monoclinic ZnGaInO4 (P2/m), complex formed by magnesium incorporated on the zinc sublattice and nitrogen incorporated on the oxygen sublattice, ordered cation arrangement, at the O site with 2 Ga and 2 Zn nearest neighbours, mean distance 2.03 Å, net magnetization 1 μB in charge state +2 and 0 μB in charge state +1, metastable structure in charge state +2 by HSE06 (remark: one charge is never the lowest (negative U); the pair isn't bound at some charges; such values missed their lab check) -> ΔE_rel at q = +2, initial geometry q = +1 1.37 eV, electron–phonon coupling strength (Huang–Rhys factor) in charge state +2, from the geometry of charge state +1 34, effective mode energy in charge state +2, one-dimensional +2/+1 configuration coordinate 37 meV, ΔE_rel at q = +1, initial geometry q = +2 1.53 eV, electron–phonon coupling strength (Huang–Rhys factor) in charge state +1, from the geometry of charge state +2 36, effective mode energy in charge state +1, one-dimensional +2/+1 configuration coordinate 39 meV
adsorbed Al(CH3)ClI → adsorbed Al(CH3)I + adsorbed Cl on θ-CuAl2(101) with Al/Cu termination by rev-vdW-DF2 (remark: this method missed its lab check) -> forward barrier E_a,fwd, referenced to the adsorbed reactant 0.06 eV, E_TS − E(gas-phase reactant) -1.51 eV
gaseous Rh(CO)2, name: dicarbonylrhodium by binary-encounter-Bethe (BEB) theory on G0W0 levels//ωB97X-D3(BJ) (remark: not checked against measurements) -> maximum total EI cross section 13.1 Å², electron energy E_max at peak ionization cross section 83 eV
Ti(0001) with 3.4 Cl per nm² on its terrace, etch step *TiCl2 + *Cl → TiCl3(g) (the Ti is an adatom, and takes Cl from the terrace), 1.19 nm² cell by r2SCAN+rVV10 (remark: r2SCAN+rVV10's magnetism here may be an artefact) -> zero-point correction to the activation barrier (from an intermediate) -0.02 eV